{"formula": "MgRuO4", "sg": "Pnc2", "xc": "r²SCAN", "vibrational Helmholtz energy A_vib at 50 K [meV per atom]": 71, "vibrational Helmholtz energy A_vib at 100 K [meV per atom]": 70, "vibrational Helmholtz energy A_vib at 200 K [meV per atom]": 64, "vibrational Helmholtz energy A_vib at 298 K [meV per atom]": 50, "vibrational Helmholtz energy A_vib at 600 K [meV per atom]": -26, "vibrational Helmholtz energy A_vib at 1000 K [meV per atom]": -182}
{"formula": "Sr₃AsP", "sg": "P2₁/c", "xc": "r2SCAN+rVV10", "vibrational Helmholtz energy A_vib at 50 K [meV per atom]": 23, "vibrational Helmholtz energy A_vib at 100 K [meV per atom]": 18, "vibrational Helmholtz energy A_vib at 200 K [meV per atom]": -6, "vibrational Helmholtz energy A_vib at 298 K [meV per atom]": -42, "vibrational Helmholtz energy A_vib at 600 K [meV per atom]": -195, "vibrational Helmholtz energy A_vib at 1000 K [meV per atom]": -458}